Crystal	Case	Functional	Remark	log10(k/s⁻¹) from the adsorbed state at 400 °C
a-Al2O3 slab with 7.2 surface OH per nm²	reaction O-[C4H12NSi]* + MoCl5 → O-MoCl4* + [C4H12NSi]Cl at a full inhibitor layer of bis(dimethylamino)dimethylsilane (bound by SiMe2(NMe2)2 + H* → SiC4H12N* + C2H7N; 1.8 per nm²), less one molecule per cell,, 1.11 nm² cell, gas at 10 Pa	transition-state theory on HSE06-D3(BJ)//r2SCAN+rVV10	not checked against measurements; an unconfirmed saddle; one patch of a glass that a learned potential made; other bonds change too; the slab has a lower form; with estimated vibrations	6.5